First-principles data

hybrid DFT (HSE06) predicts that a Ta interstitial in 4H-SiC (in its lowest form at each charge) (remark: not checked against measurements) has a transition level above the valence band top at a hydrostatic volume change of -1.5% (+2/+1) of 1.627 eV, a transition level above the valence band top at a hydrostatic volume change of +1.5% (+2/+1) of 1.616 eV, a transition level above the valence band top at -2% biaxial strain in the (001) plane (+2/+1) of 1.591 eV, a transition level above the valence band top at -1% strain under uniaxial stress along [100] in the most favourable orientation (+2/+1) of 1.566 eV and a transition level above the valence band top at +1% strain under uniaxial stress along [100] in the most favourable orientation (+2/+1) of 1.573 eV. hybrid DFT (HSE06) gives a pair made of a B vacancy defect and C on the B site in c-BN (in its lowest form at each charge) (remark: not checked against measurements) a transition level above the valence band top at a hydrostatic volume change of -1.5% (0/-1) of 2.311 eV, a transition level above the valence band top at a hydrostatic volume change of +1.5% (0/-1) of 2.266 eV, a transition level above the valence band top at -2% biaxial strain in the (001) plane in the most favourable orientation (0/-1) of 2.204 eV, a transition level above the valence band top at +2% biaxial strain in the (001) plane in the most favourable orientation (0/-1) of 2.029 eV, a transition level above the valence band top at -1% strain under uniaxial stress along [110] in the most favourable orientation (0/-1) of 2.231 eV and a transition level above the valence band top at +1% strain under uniaxial stress along [110] in the most favourable orientation (0/-1) of 2.256 eV. hybrid DFT (HSE06) gives a pair made of a Zn vacancy defect and Al on the Zn site in wurtzite ZnO (in its lowest form at each charge) (remark: not checked against measurements) a transition level above the valence band top at a hydrostatic volume change of -1.5% (0/-1) of 0.809 eV, a transition level above the valence band top at a hydrostatic volume change of +1.5% (0/-1) of 0.860 eV, a transition level above the valence band top at -2% biaxial strain in the (001) plane (0/-1) of 0.803 eV, a transition level above the valence band top at +2% biaxial strain in the (001) plane (0/-1) of 0.862 eV, a transition level above the valence band top at -1% strain under uniaxial stress along [100] in the most favourable orientation (0/-1) of 0.818 eV and a transition level above the valence band top at +1% strain under uniaxial stress along [100] in the most favourable orientation (0/-1) of 0.825 eV. hybrid DFT (HSE06) gives an Ag interstitial in monoclinic HfO₂ [#14] (in its lowest form at each charge) (remark: the supercell may bias an open shell's anisotropy; not checked against measurements) a transition level above the valence band top at a hydrostatic volume change of -1.5% (+3/+2) of 1.082 eV, a transition level above the valence band top at a hydrostatic volume change of +1.5% (+3/+2) of 1.118 eV, a transition level above the valence band top at -2% biaxial strain in the (001) plane (+3/+2) of 1.064 eV, a transition level above the valence band top at +2% biaxial strain in the (001) plane (+3/+2) of 1.176 eV, a transition level above the valence band top at -1% strain under uniaxial stress along [100] (+3/+2) of 1.090 eV and a transition level above the valence band top at +1% strain under uniaxial stress along [100] (+3/+2) of 1.095 eV. hybrid DFT (HSE06) predicts that N on the O site in cubic Sc₂O₃ (in its lowest form at each charge) (remark: the supercell may bias an open shell's anisotropy; not checked against measurements) has a transition level above the valence band top at a hydrostatic volume change of -1.5% (0/-1) of 2.210 eV, a transition level above the valence band top at a hydrostatic volume change of +1.5% (0/-1) of 2.179 eV, a transition level above the valence band top at -2% biaxial strain in the (001) plane in the most favourable orientation (0/-1) of 2.212 eV, a transition level above the valence band top at +2% biaxial strain in the (001) plane in the most favourable orientation (0/-1) of 2.104 eV, a transition level above the valence band top at -1% strain under uniaxial stress along [110] in the most favourable orientation (0/-1) of 2.192 eV and a transition level above the valence band top at +1% strain under uniaxial stress along [110] in the most favourable orientation (0/-1) of 2.180 eV. hybrid DFT (HSE06) predicts that Sb on C's site in C [Fd-3m] (in its lowest form at each charge) has a transition level above the valence band top at a hydrostatic volume change of -1.5% (+1/0) of 5.211 eV, a transition level above the valence band top at a hydrostatic volume change of +1.5% (+1/0) of 5.143 eV, a transition level above the valence band top at -2% biaxial strain in the (001) plane in the most favourable orientation (+1/0) of 5.000 eV, a transition level above the valence band top at +2% biaxial strain in the (001) plane in the most favourable orientation (+1/0) of 4.572 eV and a transition level above the valence band top at -1% strain under uniaxial stress along [110] in the most favourable orientation (+1/0) of 5.078 eV. hybrid DFT (HSE06) gives Sb on the Si site in β-Si₃N₄ (in its lowest form at each charge) (remark: not checked against measurements) a transition level above the valence band top at a hydrostatic volume change of -1.5% (+1/-1) of 2.882 eV, a transition level above the valence band top at a hydrostatic volume change of +1.5% (+1/-1) of 2.901 eV, a transition level above the valence band top at -2% biaxial strain in the (001) plane (+1/-1) of 2.963 eV, a transition level above the valence band top at +2% biaxial strain in the (001) plane (+1/-1) of 2.776 eV, a transition level above the valence band top at -1% strain under uniaxial stress along [100] in the most favourable orientation (+1/-1) of 2.851 eV and a transition level above the valence band top at +1% strain under uniaxial stress along [100] in the most favourable orientation (+1/-1) of 2.821 eV. hybrid DFT (HSE06) predicts that a pair made of N on the O site and F on the O site in rutile GeO₂ [#136] (in its lowest form at each charge) (remark: the supercell may bias an open shell's anisotropy; not checked against measurements) has a transition level above the valence band top at a hydrostatic volume change of -1.5% (+1/0) of 1.685 eV, a transition level above the valence band top at a hydrostatic volume change of +1.5% (+1/0) of 1.692 eV, a transition level above the valence band top at -2% biaxial strain in the (001) plane (+1/0) of 1.712 eV, a transition level above the valence band top at +2% biaxial strain in the (001) plane (+1/0) of 1.665 eV, a transition level above the valence band top at -1% strain under uniaxial stress along [100] (+1/0) of 1.699 eV and a transition level above the valence band top at +1% strain under uniaxial stress along [100] (+1/0) of 1.692 eV. hybrid DFT (HSE06) gives Hf on Al's site in alpha-Al2O3 [R-3c] (in its lowest form at each charge) (remark: the supercell may bias an open shell's anisotropy; not checked against measurements) a transition level above the valence band top at a hydrostatic volume change of -1.5% (0/-1) of 7.589 eV, a transition level above the valence band top at a hydrostatic volume change of +1.5% (0/-1) of 7.313 eV, a transition level above the valence band top at -2% biaxial strain in the (001) plane (0/-1) of 7.709 eV, a transition level above the valence band top at +2% biaxial strain in the (001) plane (0/-1) of 6.994 eV, a transition level above the valence band top at -1% strain under uniaxial stress along [100] (0/-1) of 7.516 eV and a transition level above the valence band top at +1% strain under uniaxial stress along [100] (0/-1) of 7.372 eV. hybrid DFT (HSE06) predicts that a pair made of a N vacancy defect and an O-on-N antisite in sinoite (Si₂N₂O) (in its lowest form at each charge) (remark: the supercell may bias an open shell's anisotropy; its two charges lie on unlike sites or axes; not checked against measurements) has a transition level above the valence band top at a hydrostatic volume change of -1.5% (-1/-2) of 5.544 eV, a transition level above the valence band top at a hydrostatic volume change of +1.5% (-1/-2) of 5.464 eV, a transition level above the valence band top at -2% biaxial strain in the (001) plane (-1/-2) of 5.519 eV, a transition level above the valence band top at +2% biaxial strain in the (001) plane (-1/-2) of 5.618 eV, a transition level above the valence band top at -1% strain under uniaxial stress along [100] (-1/-2) of 5.530 eV and a transition level above the valence band top at +1% strain under uniaxial stress along [100] (-1/-2) of 5.455 eV. hybrid DFT (HSE06) predicts that a pair made of a H interstitial and C on the O site in α-quartz SiO₂ (in its lowest form at each charge) (remark: the supercell may bias an open shell's anisotropy; not checked against measurements) has a transition level above the valence band top at a hydrostatic volume change of -1.5% (0/-1) of 5.142 eV, a transition level above the valence band top at a hydrostatic volume change of +1.5% (0/-1) of 5.119 eV, a transition level above the valence band top at -2% biaxial strain in the (001) plane (0/-1) of 5.177 eV, a transition level above the valence band top at +2% biaxial strain in the (001) plane (0/-1) of 5.061 eV, a transition level above the valence band top at -1% strain under uniaxial stress along [100] in the most favourable orientation (0/-1) of 5.150 eV and a transition level above the valence band top at +1% strain under uniaxial stress along [100] in the most favourable orientation (0/-1) of 5.110 eV. hybrid DFT (HSE06) gives Ge on the Zr site in monoclinic ZrO₂ [#14] (in its lowest form at each charge) (remark: the supercell may bias an open shell's anisotropy; not checked against measurements) a transition level above the valence band top at a hydrostatic volume change of -1.5% (+1/0) of 0.618 eV, a transition level above the valence band top at a hydrostatic volume change of +1.5% (+1/0) of 0.617 eV, a transition level above the valence band top at -2% biaxial strain in the (001) plane (+1/0) of 0.646 eV, a transition level above the valence band top at +2% biaxial strain in the (001) plane (+1/0) of 0.634 eV, a transition level above the valence band top at -1% strain under uniaxial stress along [100] (+1/0) of 0.649 eV and a transition level above the valence band top at +1% strain under uniaxial stress along [100] (+1/0) of 0.575 eV. hybrid DFT (HSE06) predicts that Mg on Al's site next to O on N's site in wurtzite AlN [P63mc] (in its lowest form at each charge) (remark: not checked against measurements) has a transition level above the valence band top at a hydrostatic volume change of -1.5% (+1/0) of 0.094 eV, a transition level above the valence band top at a hydrostatic volume change of +1.5% (+1/0) of 0.123 eV, a transition level above the valence band top at -2% biaxial strain in the (001) plane (+1/0) of 0.151 eV, a transition level above the valence band top at +2% biaxial strain in the (001) plane (+1/0) of 0.053 eV, a transition level above the valence band top at -1% strain under uniaxial stress along [100] in the most favourable orientation (+1/0) of 0.119 eV and a transition level above the valence band top at +1% strain under uniaxial stress along [100] in the most favourable orientation (+1/0) of 0.096 eV. hybrid DFT (HSE06) predicts that a pair made of N on the O site and Cl on the O site in monoclinic Ga₂O₃ (in its lowest form at each charge) (remark: the pair may not be bound; the supercell may bias an open shell's anisotropy; its two charges lie on unlike sites or axes; not checked against measurements) has a transition level above the valence band top at a hydrostatic volume change of -1.5% (+2/+1) of 1.281 eV, a transition level above the valence band top at a hydrostatic volume change of +1.5% (+2/+1) of 1.365 eV, a transition level above the valence band top at -2% biaxial strain in the (001) plane (+2/+1) of 1.061 eV, a transition level above the valence band top at +2% biaxial strain in the (001) plane (+2/+1) of 1.474 eV, a transition level above the valence band top at -1% strain under uniaxial stress along [100] (+2/+1) of 1.240 eV and a transition level above the valence band top at +1% strain under uniaxial stress along [100] (+2/+1) of 1.404 eV. hybrid DFT (HSE06) gives Mn on the Si site in zinc blende SiGe [#216] (an ordered alloy, in its lowest form at each charge) (remark: not checked against measurements) a transition level above the valence band top at a hydrostatic volume change of -1.5% (-1/-2) of 0.690 eV, a transition level above the valence band top at a hydrostatic volume change of +1.5% (-1/-2) of 0.667 eV, a transition level above the valence band top at -2% biaxial strain in the (001) plane in the most favourable orientation (-1/-2) of 0.693 eV, a transition level above the valence band top at +2% biaxial strain in the (001) plane in the most favourable orientation (-1/-2) of 0.617 eV and a transition level above the valence band top at +1% strain under uniaxial stress along [110] in the most favourable orientation (-1/-2) of 0.664 eV. hybrid DFT (HSE06) predicts that a pair made of a F interstitial and Li on the Zn site in Ga1 In1 O4 Zn1 [#10] (with its cations ordered, in its lowest form at each charge) (remark: the pair may not be bound; the supercell may bias an open shell's anisotropy; not checked against measurements) has a transition level above the valence band top at a hydrostatic volume change of -1.5% (-1/-2) of 1.504 eV, a transition level above the valence band top at a hydrostatic volume change of +1.5% (-1/-2) of 1.552 eV, a transition level above the valence band top at -2% biaxial strain in the (001) plane (-1/-2) of 1.562 eV, a transition level above the valence band top at +2% biaxial strain in the (001) plane (-1/-2) of 1.428 eV, a transition level above the valence band top at -1% strain under uniaxial stress along [100] (-1/-2) of 1.527 eV and a transition level above the valence band top at +1% strain under uniaxial stress along [100] (-1/-2) of 1.536 eV.